Simulation summary

Q: What does r2SCAN+rVV10 give for a free-standing SnO2(100) thin film (rutile, P42/mnm, 6 cation layers) (biaxial strain ε = +2%, bare surfaces) (remark: not checked against measurements)?
A: The cation Bader charge averaged over cation layer 1 on both sides (layer 1 = outermost) is 2.44 e, the cation Bader charge averaged over cation layer 2 on both sides (layer 1 = outermost) is 2.58 e and the cation Bader charge averaged over cation layer 3 on both sides (layer 1 = outermost) is 2.59 e.

Task: estimate the PBEsol + spin-orbit coupling + Landauer transport result for the Σ51 (117)[1-10] symmetric tilt grain boundary in CsCl-type IrAl (remark: the same calculation in r2SCAN missed its lab check on pure metals' clean boundaries).
Answer: specific resistance (resistance × area) 5.64 fΩ m², electron reflection coefficient R (mean) 64.2 % and ballistic Landauer conductance per unit area 0.1137 ×10¹⁵ S/m²

Task: estimate the r2SCAN ΔSCF on r2SCAN+rVV10 geometries result for a C atom (in CH3; bonded to 3 H, and to Al of the surface) of reacted AlMe3 (split into C2H6Al (on O) and CH3 (on Al)) on amorphous Al2O3 with 7.2 OH per nm² (coverage 0.90 per nm²) (remark: not checked against measurements; one small patch, and a learned potential made the glass; the surface is metastable, as it has a lower form; other products may be lower).
Answer: C 1s core-electron binding energy shift (ΔCEBE) relative to C attached to 3 H and Al in an isolated Al(CH3)3 molecule -1.82 eV, initial-state C 1s CLS (ref.: C bonded to 3 H and Al in gas-phase TMA, AlMe3) -0.87 eV and final-state (screening) part of the C 1s shift (relative to C bonded to 3 H and Al in gaseous AlMe3) -0.95 eV

Q: What does TASK on r2SCAN+rVV10 geometries give for WS2 (2H polytype, P63/mmc) containing 5.7×10²⁰ N atoms per cm³ on 1.56% of its S lattice sites (non-SOC calculation, bulk layered phase, ordered array of charge-neutral dopants, undoped lattice constants from r2SCAN+rVV10) (remark: the same calculation in HSE06 missed its lab check)?
A: The conductivity effective mass along c for the undoped host with rigid bands at the same hole concentration is 0.914 m_e and the m*_opt ⊥ c (rigid-band model of the undoped host at the same hole density) is 0.675 m_e.

Task: estimate the ωB97M-V//ωB97X-D3(BJ) result for gaseous PbCl4 (name: lead tetrachloride).
Answer: change in cation energy upon geometry optimization from the neutral structure -0.99 eV and E(anion//anion) − E(anion//neutral) -0.94 eV

Q: What does ωB97M-V without VV10//ωB97X-D3(BJ) give for gaseous GeH(NH2)3 (name: triaminogermane)?
A: The μ is 1.00 D.

Q: What does r2SCAN give for Pb5Ba3 (space group Cmcm) (crystal structure from r2SCAN, cell edges b, a, c in order of increasing length)?
A: The Sharvin conductance per unit area through the (111) plane is 0.195 ×10¹⁵ S/m².

Q: What does r2SCAN give for the Al-terminated θ-CuAl2(110) / 4 atomic planes of hcp Ru(0001) / Al-terminated θ-CuAl2(110) junction (layers bottom-up, 1:3:1 surface cells, max. strain 3.1%, close-packed directions parallel) (remark: an idealized interface)?
A: The interlayer spacing (between the lower CuAl2 and the Ru) is 1.77 Å, the shortest Al–Ru distance across the interface between the lower CuAl2 and the Ru layer is 2.45 angstrom and the shortest Cu–Ru distance across the interface between the lower CuAl2 and the Ru layer is 2.65 angstrom.